Computed values

HSE06 predicts that a MgCd$_{3}$S$_{2}$Te$_{2}$(010) slab (Cm, monoclinic) (film thickness 8.7 Å) has an electron affinity χ of 3.56 eV.
WC predicts that the (010) surface of Tl2Se3 (C2/c) (9.4 Å film) has an electron affinity χ of 3.95 eV.
PBEsol gives a CaScAuTe$_{3}$(010) slab (P2$_{1}$/m, monoclinic) (film thickness 10.3 Å) an electron affinity χ of 4.26 eV.
HSE06 predicts that a CsNaPH(11-20) slab (P3m1, trigonal) (film thickness 5.1 Å) has an electron affinity χ of 1.27 eV.
r²SCAN predicts that the (100) surface of Mg2AgGaS4 (I-42m) (8.5 Å film) has an electron affinity χ of 4.53 eV.
PBEsol gives the (001) surface plane of Ag$_{2}$TeO$_{3}$ (silver tellurite) (P2$_{1}$/c, monoclinic) (film thickness 10.8 Å) an electron affinity χ of 3.60 eV.
PBEsol+D3(BJ) gives the (010) surface plane of SrI$_{2}$ (strontium iodide) (Pbca, orthorhombic) (film thickness 7.6 Å) an electron affinity χ of 2.62 eV.
HSE06 predicts that the (001) surface plane of Li$_{2}$O (lithia) (P4$_{2}$/mnm, tetragonal) (film thickness 4.6 Å) has an electron affinity χ of 1.71 eV.
r2SCAN+rVV10 predicts that a CdHg$_{2}$ZnS$_{4}$(11-20) slab (P3m1, trigonal) (film thickness 8.1 Å) has an electron affinity χ of 4.44 eV.
HISS+SOC predicts that an AgCdGaTe$_{3}$(010) slab (Cm, monoclinic) (film thickness 4.4 Å) has an electron affinity χ of 3.10 eV.
HSE06 predicts that a Rb$_{2}$CuVS$_{4}$(010) slab (Fddd, orthorhombic) (film thickness 16.6 Å) has an electron affinity χ of 3.27 eV.
r2SCAN+D3(BJ)-ATM gives a Li$_{2}$MgTiO$_{4}$(100) slab (I-4m2, tetragonal) (film thickness 6.0 Å) an electron affinity χ of 3.50 eV.
HISS predicts that a K$_{2}$NaNbSe$_{4}$(001) slab (I-42m, tetragonal) (film thickness 10.9 Å) has an electron affinity χ of 3.53 eV.
LDA gives a Rb$_{2}$TiCl$_{4}$Br$_{2}$(100) slab (I4/mmm, tetragonal) (film thickness 10.7 Å) an electron affinity χ of 5.04 eV.
HISS gives an α-silver metavanadate(001) slab (C2/c, monoclinic) (film thickness 7.9 Å) an electron affinity χ of 4.43 eV.
r²SCAN predicts that a CsRbO(11-20) slab (R3m, rhombohedral) (film thickness 8.2 Å) has an electron affinity χ of 1.01 eV.
HISS gives the (11-20) surface of YSeF (P63/mmc) (9.9 Å film) an electron affinity χ of 3.88 eV.
TM gives a 2D slab of SrInBF$_{6}$ (P1, triclinic) (2 monolayers) (remark: doubtful) an electron affinity χ of 4.96 eV.
PBEsol predicts that a LaTeO$_{4}$F(010) slab (C2/m, monoclinic) (film thickness 7.6 Å) has an electron affinity χ of 4.37 eV.
HSE06 gives the (001) surface plane of Al$_{2}$O$_{3}$ (aluminum oxide) (P2$_{1}$/c, monoclinic) (film thickness 7.5 Å) an electron affinity χ of 3.56 eV. Measurements on Al2O3 (phase not stated) find an electron affinity of 1.92 eV.
HSE06 gives a GaAl$_{3}$As$_{2}$Sb$_{2}$(11-20) slab (P3m1, trigonal) (film thickness 4.2 Å) an electron affinity χ of 3.58 eV.
TM predicts that an Ag$_{2}$GeSTe$_{2}$(010) slab (Cmc2$_{1}$, orthorhombic) (film thickness 3.6 Å) has an electron affinity χ of 3.70 eV.
PBEsol gives a Sc$_{2}$V$_{3}$O$_{8}$(100) slab (C2/m, monoclinic) (film thickness 9.9 Å) an electron affinity χ of 1.07 eV.
PBEsol gives a Ga$_{3}$AlN$_{2}$As$_{2}$(010) slab (Cm, monoclinic) (film thickness 7.1 Å) an electron affinity χ of 4.22 eV.
SCAN gives a zircon-type scandium arsenate(110) slab (I4$_{1}$/amd, tetragonal) (film thickness 4.8 Å) an electron affinity χ of 4.33 eV.
HSE06 gives an ilmenite-type magnesium metatitanate(10-11) slab (film thickness 12.5 Å) an electron affinity χ of 2.13 eV.
rev-vdW-DF2 predicts that a MgZn$_{2}$S$_{2}$Se(100) slab (Imm2, orthorhombic) (film thickness 5.8 Å) has an electron affinity χ of 3.80 eV.
HSE06 gives the (100) surface of Na3GaI4 (I4/mmm) (9.6 Å film) an electron affinity χ of 2.23 eV.
LDA predicts that the (110) surface of half-Heusler TiRhSb (F-43m) (10.7 Å film) has an electron affinity χ of 4.40 eV.
HSE06 gives the (11-20) surface of In3Al2N2P3 (R3m) (3.8 Å film) an electron affinity χ of 3.41 eV.
TM predicts that a 2D slab of FeC$_{6}$Sn$_{2}$N$_{6}$ (P-3, trigonal) (thickness 1 layer) (remark: doubtful: the result may have an error that comes from the set-up or the analysis) has an electron affinity χ of 2.14 eV.
HSE06 predicts that a Cd$_{2}$ZnSeTe$_{2}$(100) slab (I-4m2, tetragonal) (film thickness 4.4 Å) has an electron affinity χ of 3.26 eV.